| Compound | Case | Theory | Remark | Smallest bond length between Rh of the adsorbate and Al of the surface [Å] | Smallest bond length between C of the adsorbate and Al of the surface [Å] | Smallest bond length between O of the adsorbate and Al of the surface [Å] | Maximum C–C bond distance in the adsorbate [Å] | Longest Rh-O bond length in the adsorbate [Å] | Longest C-O bond length in the adsorbate [Å] |
|---|---|---|---|---|---|---|---|---|---|
| Rh(acac)3 adsorbed on Al-precovered Rh(111) (11.4 Al/nm²) | 1.57 nm² cell, acac: acetylacetonate | rev-vdW-DF2 | the surface itself rearranges; the layer has a lower arrangement that the search missed; the search may have missed a lower arrangement of the layer | 3.04 | 2.06 | 1.85 | 1.53 | 2.20 | 1.51 |